{"formula": "body-centered cubic platinum", "xc": "r²SCAN", "nearest neighbours (Pt–Pt) [Å]": 2.72}
{"formula": "indium manganite (MnInO3)", "sg": "P21/m, No. 11", "xc": "r²SCAN+U", "nearest neighbours (Mn–O) [Å]": 1.85, "nearest neighbours (In–O) [Å]": 2.15}